DFT results

Mg$_3$Zn$_3$GeSe$_8$ (C2/m)
functional: r2SCAN
computed band gap: 0.0 eV

MoZn$_2$Al (P4/mmm)
functional: HSE06
volume: 14 Å³/atom

Sc3IrGa5 (P-62m)
functional: PBEsol
bulk modulus: 111 GPa

BaIrSiO$_6$ (P312), -1% uniaxial strain along [11-20]
functional: r2SCAN+rVV10
volume: 14 Å³/atom